compound; system; method; remark; C_Q (e²qQ/h) of ¹⁷O [MHz]; EFG tensor asymmetry
low-density non-crystalline InGaZnO4 (mass density 4.75 g/cm³); "O atom (bonded to 1 Ga and 2 Zn; 3.33 Å from the defect) at an O vacancy holding two H (charge 0; as two H on metals; the missing O was bonded to 1 Ga and 2 Zn; nearest metals Ga at 1.8 Å, Zn at 2.0 Å, Zn at 2.8 Å, In at 2.9 Å and Ga at 3.7 Å)"; DFT (r2SCAN); "such values missed their lab check; a learned potential made the glass"; 4.56; 0.73